1. monoclinic In₃Ga₂PAs₄ (Cm), (010) slab, slab thickness = 4.2 Å: HSE06 theoretical band gap 2.27 eV
2. Cs2AgCl7 (I4/mmm), (010) surface, 15.1 Å film: r2SCAN+D4 theoretical band gap 0.96 eV